Computed values

crystal	case	method	γ_surf [J/m^2]
theta-Cr7Al45 (001)	outermost layer a half layer of Al, subsurface Al and Al	r²SCAN	1.40